{"compound": "ferroelectric RbH2PO4", "space_group": "Fdd2", "method": "DFT-r2SCAN", "rms displacement at 298 K (P, a) [Å]": 0.122, "rms displacement at 298 K (P, b) [Å]": 0.120, "rms displacement at 298 K (P, c) [Å]": 0.118, "rms displacement at 298 K (O, a) [Å]": 0.141, "rms displacement at 298 K (O, b) [Å]": 0.140, "rms displacement at 298 K (O, c) [Å]": 0.148}